Q: What does PET-MAD-S 1.6 (machine-learned potential) give for MgSnN2 (R3m) (remark: without LO-TO splitting)?
A: The highest zone-center phonon is 697 cm-1.